Computed values

crystal  symmetry  case  functional  reduction limit against Na [V]  capacity for Na of the first step of reduction [mAh/g]  oxidation limit against Na [V]  capacity for Na of the first step of oxidation [mAh/g]
NaB2AsO6  R-3  metal: Na  r²SCAN  3.05  71  3.72  93
NaCaErF₆  P3, #143  metal: Na  r²SCAN  0.00  0  6.25  78
Na₂NiO₂  Cmc2₁, #36  metal: Na  r²SCAN  0.61  392  1.29  98